HfPtS4 (space group P2/m), +1.5% biaxial strain in the (100) plane, other dimensions held | r²SCAN+D3(BJ) | mean distance to the nearest neighbour 2.445 Å | shortest distance from Hf to its first shell of neighbours 2.540 Å | longest distance from Hf to its first shell of neighbours 2.544 Å
La2NiZnSb4 (space group P-4m2) | revTPSS | density of states within about 0.2 eV of the Fermi level 0.309 states/eV per atom